DFT results

When Mo_Cd in zinc blende cadmium(II) telluride (total spin moment of 3 μB in the +1 charge state and 4 μB in the 0 charge state) is calculated with DFT-HSE06 (remark: such barriers missed their lab check, and real ones can be far lower), the electron capture barrier from Marcus theory (initial charge state +1) is 0.09 eV and the activation barrier for capture of a hole at charge 0, Marcus model is 0.28 eV.
When a Mg_Al-V_Al pair in 2H-aluminium nitride (total spin moment of 3 μB in the -1 charge state and 2 μB in the -2 charge state) is calculated with DFT-HSE06 (remark: the spin is unsure; the pair isn't bound at some charges; such barriers missed their lab check, and real ones can be far lower), the activation barrier for capture of a hole at charge -2, Marcus model is 1.14 eV.
We ran HISS on a Ge_Si-Se_Si pair in c-elemental silicon (total spin moment of 1 μB in the +1 charge state and 0 μB in the 0 charge state) (remark: such barriers missed their lab check, and real ones can be far lower) and found that its electron capture barrier from Marcus theory (initial charge state +1) is 0.51 eV.
We ran DFT-HSE06 on Zn on Al's site in alpha-Al2O3 (space group R-3c) (net spin 1 μB at charge 0 and 0 μB at charge -1) (remark: the carrier changes its orbital on the way; such barriers missed their lab check, and real ones can be far lower) and found that its activation barrier for capture of a hole at charge -1, Marcus model is 0.01 eV.
We ran HISS on Cu on Y's site in cubic Y2O3 (space group Ia-3) (on the Y site with 6 O neighbours at a mean 2.28 Å, net spin 2 μB at charge 0 and 1 μB at charge -1, in a metastable form at charge -1) (remark: the carrier changes its orbital on the way; such barriers missed their lab check, and real ones can be far lower) and found that its electron capture barrier from Marcus theory (initial charge state 0) is 2.30 eV.
When Sr_Zr in m-zirconium(IV) oxide (total spin moment of 1 μB in the -1 charge state and 0 μB in the -2 charge state) is calculated with DD-r2SCAN (remark: one charge is never the lowest (negative U); from an extrapolated curve; such barriers missed their lab check, and real ones can be far lower), the electron capture barrier from Marcus theory (initial charge state -1) is 1.48 eV.
When P on Si's site next to a vacancy of Si in 4H-SiC (space group P63mc) (on the hexagonal site of Si and the quasi-cubic site of Si, net spin 3 μB at charge 0 and 2 μB at charge -1, in a metastable form at charge 0) is calculated with DD-r2SCAN (remark: such barriers missed their lab check, and real ones can be far lower), the electron capture barrier from Marcus theory (initial charge state 0) is 1.38 eV, the ΔEb for hole capture, q = -1 (classical, from potential energy curves along the configuration coordinate) is 2.08 eV and the activation barrier for capture of a hole at charge -1, Marcus model is 1.94 eV.
When O_i in ordered Hf0.5Zr0.5O2 (space group Pc) (total spin moment of 1 μB in the +1 charge state and 0 μB in the 0 charge state) is calculated with DFT-HSE06 (remark: one charge is never the lowest (negative U); the carrier changes its orbital on the way; the host also self-traps holes; such barriers missed their lab check, and real ones can be far lower), the activation barrier for capture of a hole at charge 0, Marcus model is 0.03 eV.
When Au_Ti in rutile (titanium(IV) oxide) (total spin moment of 0 μB in the +1 charge state and 1 μB in the 0 charge state) is calculated with DFT-HSE06 (remark: one charge is never the lowest (negative U); depends on the cell's size; a lower state was found; such barriers missed their lab check, and real ones can be far lower), the electron capture barrier from Marcus theory (initial charge state +1) is 0.08 eV.
When Zn on Hf's site in HfSiO4 (space group I41/amd) (net spin 0 μB at charge 0 and 1 μB at charge -1, in a metastable form at charge -1) is calculated with DD-r2SCAN (remark: a lower electronic state was found; one charge is never the lowest (negative U); one vibration describes it poorly; such barriers missed their lab check, and real ones can be far lower), the electron capture barrier from Marcus theory (initial charge state 0) is 0.47 eV, the ΔEb for hole capture, q = -1 (classical, from potential energy curves along the configuration coordinate) is 0.46 eV and the activation barrier for capture of a hole at charge -1, Marcus model is 0.27 eV.
We ran DFT-r2SCAN on Mg_B in c-boron nitride (total spin moment of 1 μB in the 0 charge state and 0 μB in the -1 charge state) (remark: depends on the cell's size; such barriers missed their lab check, and real ones can be far lower) and found that its activation barrier for capture of a hole at charge -1, Marcus model is 0.02 eV.
We ran HISS on a B_Ga-Fe_Ga pair in wurtzite gallium mononitride (space group P63mc) (total spin moment of 4 μB in the +1 charge state and 5 μB in the 0 charge state) (remark: may be a broken-symmetry spin state; other motions may carry the capture; the carrier changes its orbital on the way; from an extrapolated curve; such barriers missed their lab check, and real ones can be far lower) and found that its electron capture barrier from Marcus theory (initial charge state +1) is 0.82 eV.